amorphous SiO₂ (4.1 OH/nm²), etch step (*O)3Si(OH) + HF(g) → (*O)3SiF + H2O(g) (HF replacing OH, with a neighbouring group of the surface as the proton's relay), site with one Si atom initially bonded to four O atoms (1.59, 1.61, 1.64, 1.65 Å), 1.45 nm² surface cell by r2SCAN+rVV10 (remark: not checked against measurements; one patch of a glass that a learned potential made; one site of one small amorphous model; the surface is metastable, as it has a lower form) → pre-reaction adsorption energy, negative for a bound state -0.78 eV, ΔEr from isolated reactants to desorbed products -0.34 eV, energy change from the separated reactants to the products as adsorbed, desorption not included -0.41 eV, product desorption energy 0.07 eV
freestanding (101̄0)-oriented film of wurtzite AlN (P63mc, 6 cation layers thick), biaxial strain ε = +2%, bare surfaces by one-shot HSE06 on r2SCAN+rVV10 orbitals and geometries (remark: not checked against measurements) → γ_surf (mean of both faces, relative to the equally strained crystal) 2.1 J/m2, energy relative to the bulk wurtzite (P63mc) phase without strain 365.5 meV per cation, energy of the equally strained crystal that it was cut from relative to the bulk wurtzite (P63mc) phase without strain 20.9 meV per cation
freestanding Hf₀.₅Zr₀.₅O₂ membrane with (001) faces and 6 cation layers, derived from the monoclinic P21/c polymorph, interleaved Hf and Zr planes, top and bottom surfaces each with 1 H₂O adsorbed per 27 Å² cell by LDA on r2SCAN+rVV10 geometries (remark: not checked against measurements) → energy with respect to the bulk monoclinic (P21/c) phase and isolated H₂O at 0 K 103.0 meV per cation, energy of the parent bulk crystal relative to the bulk monoclinic (P21/c) phase 0.3 meV per cation
intermediate in the aqueous cleavage of the Si-N bond of Si(NHSiH3)3-NH2 (a cluster model of silicon nitride) by HF2⁻ with NH4⁺, 3 further explicit waters, etchant at 1 mol/L, its parts already together, associative path; at this point: adduct by B3LYP-D4/C-PCM → Si-N bond distance (bond to the leaving group) 1.968 Å, interatomic distance between Si and F in the new bond 1.752 Å, ∠(new ligand–central atom–leaving group) 179 °
Si (elemental silicon), substitutional Ag (AgSi), q = +1, no scattering by free electrons or holes by r2SCAN + T-matrix and Boltzmann transport (remark: this method missed its lab check on dopants that give free carriers; may not be converged in the phonon mesh; rough, as its electronic state depends on the k-points; sensitive to a small gap between the defect's levels) → critical defect concentration for a 10% drop in κL at 300 K 8.1e+17 per cm³, critical defect concentration for a 50% drop in κL at 300 K 2e+19 per cm³
polar orthorhombic (Pca21) ZrO2 with Cr on 12.5% of the cation sites and compensating vacancies on 3.12% of the O sites, stress-free, one quasi-random Zr28Cr4O62 cell, uniform polarization reversal with oxygen crossing the cation planes, through Pbcm by HSE06 on r2SCAN+rVV10 geometries (remark: includes an atom's hop to another site) → calculated Eg (at the transition state) 3.7 eV
α-germanium(II) telluride, Zn interstitial defect (Znᵢ) by r2SCAN+rVV10 with HSE06 band edges (remark: a lower state may be missing; a further charge may be stable; this method missed its lab check) → highest stable defect charge state 2 e, lower end of the stable charge-state range 0.00 e
bare Mo(110), inhibitor layer of trichloro(propyl)silane (bound by Si(nPr)Cl3 → SiC3H7* + 3 Cl*), 1.54 nm² cell by RPBE//r2SCAN+rVV10 (remark: r2SCAN+rVV10 missed its lab check on layers' densities and losses; the first product reacted further) → saturated surface coverage, with filling stopped when sites run out or the energy gain per further molecule is more than 2.1 eV below that of the first 2.0 molecules per nm²
free pair of neutral manganese and tellurium atoms, lowest-lying state found, measured from the free-atom dissociation limit by scalar-relativistic PBE0 (remark: not checked against measurements) → V(r = 1.3 Å) 46.64 eV, V(r = 1.4 Å) 30.48 eV, V(r = 1.5 Å) 19.59 eV, V(r = 1.6 Å) 11.99 eV, V(r = 1.8 Å) 3.337 eV, V(r = 2 Å) -0.485 eV
rearranged form of bare monoclinic HfO2(001), after replacing 2.8 O per nm² by S, reaction O(surface) + 1/2 S2(g) → S(surface) + 1/2 O2(g), 1.05 nm² cell by RPBE//r2SCAN+rVV10 (remark: not checked against measurements) → mean reaction energy between zero coverage and this coverage 1.50 eV
4H-SiC(0001̄) with H on all other sites, reaction BH2* → BH* + H* (decomposition of an adsorbed fragment; the group's H moves to a surface C atom that is two bonds from its site) at two neighbouring top atoms (C-BH2 and bare C), in-plane supercell area 0.98 nm² by r2SCAN+rVV10 → ZPE correction to Ea -0.12 eV, ΔZPE of reaction 0.00 eV
fluorine incorporated in place of oxygen in the amorphous InGaZnO₄ network, charge -1, as a fluoride ion, with two electrons trapped near it, with F bonded to Ga at 1.97 Å, Zn at 2.20 Å, In at 2.27 Å by DFT (r2SCAN) (remark: a learned potential made the glass; in a larger cell the conduction band may take its electrons) → highest harmonic vibrational frequency of the defect atoms (host fixed) 354 1/cm, Bader charge of that F -0.81 e
third intermediate in the aqueous cleavage of the Si-N bond of Si(OH)3-NHSiH3 (a cluster model of silicon nitride) by HO2⁻ (keeping its O-O bond), 3 further explicit waters, etchant at 1 mol/L, associative path; at this point: adduct by B3LYP-D4/C-PCM → Si-N bond distance (bond to the leaving group) 2.083 Å
Cl substituting for Al at the coincidence interface of RuAl(110) with N-terminated TiN(111), substituting on the most compressed Al site, one solute atom per 1.64 nm², matched at 13:21 surface cells, rotated by 11.3°, TiN strained by 1.7% and -1.2% by DFT (r2SCAN) (remark: not checked against measurements; an idealized interface, with no sites tried inside the TiN) → impurity segregation energy with respect to a substitutional lattice site in bulk RuAl (negative if bound) -1.17 eV
gas-phase reaction AuCl(NMe3) → AuCl + NMe3 by a collision-limit estimate on ωB97M(2)//PBE0-D3(BJ) (remark: not checked against measurements) → log₁₀ of the upper-bound high-pressure-limit rate coefficient in s⁻¹ at 200 °C -5.4, log₁₀ of the upper-bound high-pressure-limit rate coefficient in s⁻¹ at 300 °C -1.3, log₁₀ of the upper-bound high-pressure-limit rate coefficient in s⁻¹ at 400 °C 1.6
wurtzite AlN with Sc on 33.3% of the cation sites, (0001) film at +1% biaxial strain, one quasi-random Al32Sc16N48 cell, single domain by DFT (LDA) (remark: not checked against measurements) → C11 305 GPa, C12 156 GPa, C13 141 GPa, C33 161 GPa, C44 111 GPa